| crystal | symmetry | system | theory | remark | ¹⁷O isotropic hyperfine coupling constant [MHz] | electron–nuclear dipolar coupling constant T for ¹⁷O (A∥ = A_iso + 2T) [MHz] | eQV_zz/h at the ¹⁷O nucleus [MHz] | atomic spin population (Voronoi partitioning) [electrons] |
|---|---|---|---|---|---|---|---|---|
| o-hafnium(IV) oxide | Pca21 | Ta substituting for Hf next to La substituting for Hf, charge -1, spin 1/2, about C1 symmetry, nucleus: O with 1 Ta at 1.94 Å, 1 Hf at 2.05 Å and 1 La at 2.41 Å, 1.94 Å from the atom with the most spin | PBEsol on HSE06 geometries | the electron may be partly the host's own | 3.01 | -2.53 | -1.20 | 0.039 |
| HfZrO4 | Pc | C on O's site next to W on Hf's site, polar orthorhombic phase, Hf and Zr in alternate (001) planes, charge +1, spin 1/2, on the O site with 2 Hf and 1 Zr at a mean 2.11 Å, about C1 symmetry, nucleus: O with 1 W at 2.07 Å, 1 Hf at 2.08 Å and 1 Zr at 2.22 Å, 2.6 Å from the atom with the most spin | DD-PBE0 on HSE06 geometries | this charge is never the stable one | -10.4 | -11.8 | -2.96 | 0.069 |